trigonal Na2TlGe3Cl9 (P3c1, #158)
functional: r2SCAN meta-GGA
calculated min. direct gap: 3.13 eV

orthorhombic PbHfO3 (Pbam, #55)
functional: r2SCAN meta-GGA
optical dielectric constant calculated with r2SCAN: 5.54

orthorhombic YAlSn (Cmcm, #63)
functional: r2SCAN meta-GGA
net spin moment: 0.0 μ_B/atom

tetragonal CsBrF2 (P4/mmm, #123)
functional: HSE06 hybrid DFT
static dielectric constant κ: 10